Simulation summary

amorphous indium zinc oxide (In:Zn = 1:2 in atomic ratio) with interstitial chlorine, averaged over sites, Fermi level at EC, chemical potential from ½Cl2 | DD-PBE0 (remark: a learned potential made the glass; not checked against measurements) | ΔEf (charge -1) -0.88 eV
Ir(211) with adsorbed CN | r2SCAN+rVV10//rev-vdW-DF2 (remark: the same calculation in rev-vdW-DF2 missed its lab check) | reaction energy to form it from the gases CH4, NH3 and H2 1.70 eV
a-InGaZnO (In:Ga:Zn = 5:1:6) with one O atom replaced by N, O site with bond lengths of 2.02, 2.03 Å (O–Zn) and 2.17, 2.19 Å (O–In) before defect formation, εF at the CBM, μ = ½E(N2) and ½E(O2) | r²SCAN (remark: a learned potential made the glass; not checked against measurements, and a related check on crystals missed; a single hole may be bound too weakly; one site in one model) | ΔEf (charge 0) 4.54 eV
CH2C(O)CHCO adsorbed on Ru(0001) | optB88-vdW//rev-vdW-DF2 (remark: the same calculation in rev-vdW-DF2 missed its lab check) | reaction energy to form it from the gases CH4, H2O and H2 3.55 eV